Computed values

| formula | symmetry | theory | result |
|---|---|---|---|
| GeNb2O7 | #13 | DFT-r2SCAN | density 4.91 g/cm^3; formation energy ΔEcp relative to the most competing phases 49 meV per atom; E_coh per atom 6.18 eV/atom |
| GaMgY | #189 | DFT-PBE | bulk modulus B 60 GPa |